Calculated properties

crystal, method, remark, "log10 k_∞ (s⁻¹), upper bound, 200 °C", "log10 k_∞ (s⁻¹), upper bound, 300 °C", "log10 k_∞ (s⁻¹), upper bound, 400 °C"
gas-phase reaction Ti(NEtMe)(OMe)3 → Ti(OMe)3 + NEtMe, a collision-limit estimate on ωB97M-V//PBE0-D3(BJ), "not checked against measurements; unsure, as CCSD(T) disagrees", -9.9, -4.7, -0.9
the gas-phase reaction Ge(OAc)2 → Ge(OAc) + OAc, a collision-limit estimate on CCSD(T)//PBE0-D3(BJ), not checked against measurements; the program warned about an electronic state, -25.8, -17.9, -12.4